Simulation summary

triclinic Ag2ZnBe3Al2Te8 [No. 1]
functional: r2SCAN+rVV10
density: 5.36 g/cm³
energy above competing phases: 22 meV/atom
cohesive energy: 3.37 eV/atom

Zn2Sb(BO3)3 [C2/c]
functional: r2SCAN+rVV10
density: 5.05 g/cm³
energy above competing phases: 39 meV/atom
cohesive energy: 5.47 eV/atom